When Y<sub>6</sub>Sb<sub>5</sub>Te (No. 12) is calculated with r2SCAN+rVV10, the states at the Fermi level per eV per atom of its element (Y 4d) is 0.31, the states at the Fermi level per eV per atom of its element (Sb 5s) is 0.001, the states at the Fermi level per eV per atom of its element (Sb 5p) is 0.059, the states at the Fermi level per eV per atom of its element (Te 5s) is 0.001 and the states at the Fermi level per eV per atom of its element (Te 5p) is 0.042.
When La4CoN (C2/m) is calculated with r2SCAN+rVV10, the states at the Fermi level per eV per atom of its element (La 5d) is 0.73, the states at the Fermi level per eV per atom of its element (La 4f) is 0.074, the states at the Fermi level per eV per atom of its element (Co 3d) is 0.37 and the states at the Fermi level per eV per atom of its element (N 2p) is 0.098.
We ran r2SCAN meta-GGA on Tb<sub>3</sub>Pt<sub>2</sub>Ga<sub>9</sub> (No. 71) and found that its states at the Fermi level per eV per atom of its element (Tb 5d) is 0.52, its states at the Fermi level per eV per atom of its element (Pt 5d) is 0.17, its states at the Fermi level per eV per atom of its element (Ga 4s) is 0.034 and its states at the Fermi level per eV per atom of its element (Ga 4p) is 0.16.
We ran r2SCAN meta-GGA on IrPtZn<sub>2</sub> (No. 123) and found that its states at the Fermi level per eV per atom of its element (Ir 5d) is 0.48, its states at the Fermi level per eV per atom of its element (Pt 5d) is 0.27 and its states at the Fermi level per eV per atom of its element (Zn 3d) is 0.014.
We ran r2SCAN meta-GGA on Yb<sub>2</sub>RuH<sub>6</sub> (No. 225) and found that its states at the Fermi level per eV per atom of its element (Yb 5d) is 0.011, its states at the Fermi level per eV per atom of its element (Yb 4f) is 1.41, its states at the Fermi level per eV per atom of its element (Ru 4d) is 0.034 and its states at the Fermi level per eV per atom of its element (H 1s) is 0.002.
We ran r2SCAN meta-GGA on U<sub>2</sub>NpZrN<sub>4</sub> (No. 10) and found that its states at the Fermi level per eV per atom of its element (U 6d) is 0.20, its states at the Fermi level per eV per atom of its element (U 5f) is 1.06, its states at the Fermi level per eV per atom of its element (Np 6d) is 0.25, its states at the Fermi level per eV per atom of its element (Np 5f) is 1.15, its states at the Fermi level per eV per atom of its element (Zr 4d) is 0.39 and its states at the Fermi level per eV per atom of its element (N 2p) is 0.034.
When SrCu2Zn9 (I41/amd) is calculated with r2SCAN meta-GGA, the states at the Fermi level per eV per atom of its element (Sr 4d) is 0.89, the states at the Fermi level per eV per atom of its element (Cu 3d) is 0.072 and the states at the Fermi level per eV per atom of its element (Zn 3d) is 0.007.
We ran r2SCAN meta-GGA on ordered Ba<sub>0.125</sub>Sr<sub>0.875</sub> (No. 225) and found that its states at the Fermi level per eV per atom of its element (Ba 5d) is 0.57 and its states at the Fermi level per eV per atom of its element (Sr 4d) is 0.71.
We ran r2SCAN meta-GGA on Sc<sub>5</sub>Sn (No. 65) and found that its states at the Fermi level per eV per atom of its element (Sc 3d) is 0.81, its states at the Fermi level per eV per atom of its element (Sn 5s) is 0.008 and its states at the Fermi level per eV per atom of its element (Sn 5p) is 0.13.
When MgRh<sub>2</sub>In<sub>2</sub> (No. 74) is calculated with r2SCAN meta-GGA, the states at the Fermi level per eV per atom of its element (Rh 4d) is 0.31, the states at the Fermi level per eV per atom of its element (In 5s) is 0.037 and the states at the Fermi level per eV per atom of its element (In 5p) is 0.26.
When U<sub>2</sub>ScB<sub>6</sub>C<sub>3</sub> (No. 191) is calculated with r2SCAN meta-GGA, the states at the Fermi level per eV per atom of its element (U 6d) is 0.12, the states at the Fermi level per eV per atom of its element (U 5f) is 1.63, the states at the Fermi level per eV per atom of its element (Sc 3d) is 0.49, the states at the Fermi level per eV per atom of its element (B 2p) is 0.090 and the states at the Fermi level per eV per atom of its element (C 2p) is 0.12.
We ran r2SCAN meta-GGA on Nb<sub>2</sub>Ga<sub>3</sub> (No. 83) and found that its states at the Fermi level per eV per atom of its element (Nb 4d) is 0.93, its states at the Fermi level per eV per atom of its element (Ga 4s) is 0.024 and its states at the Fermi level per eV per atom of its element (Ga 4p) is 0.12.
When BaMg<sub>6</sub>In<sub>6</sub> (No. 71) is calculated with r2SCAN meta-GGA, the states at the Fermi level per eV per atom of its element (Ba 5d) is 0.41, the states at the Fermi level per eV per atom of its element (In 5s) is 0.090 and the states at the Fermi level per eV per atom of its element (In 5p) is 0.38.
When Ti<sub>2</sub>Co<sub>3</sub>Ga (No. 164) is calculated with r2SCAN meta-GGA, the states at the Fermi level per eV per atom of its element (Ti 3d) is 0.39, the states at the Fermi level per eV per atom of its element (Co 3d) is 0.21, the states at the Fermi level per eV per atom of its element (Ga 4s) is 0.012 and the states at the Fermi level per eV per atom of its element (Ga 4p) is 0.26.
We ran r2SCAN meta-GGA on Y<sub>6</sub>GaSn<sub>2</sub> (No. 189) and found that its states at the Fermi level per eV per atom of its element (Y 4d) is 0.52, its states at the Fermi level per eV per atom of its element (Ga 4s) is 0.013, its states at the Fermi level per eV per atom of its element (Ga 4p) is 0.12, its states at the Fermi level per eV per atom of its element (Sn 5s) is 0.005 and its states at the Fermi level per eV per atom of its element (Sn 5p) is 0.13.
We ran r2SCAN meta-GGA on Hf<sub>2</sub>Zr<sub>6</sub>Fe (No. 189) and found that its states at the Fermi level per eV per atom of its element (Hf 5d) is 1.10, its states at the Fermi level per eV per atom of its element (Zr 4d) is 1.07 and its states at the Fermi level per eV per atom of its element (Fe 3d) is 0.65.